Simulation summary

r2SCAN gives BaNd2MnSeS4 (I4/mcm) (substrate: Si(001)) a strain at the best simple match to Si(001) of 4.0 %, a strain at the best match to Si(001) that keeps its symmetry of 4.0 %, a strain at the best simple match to Si(001) that keeps its symmetry of 4.0 % and a smallest cell that fits Si(001) within 2% of 133 Å².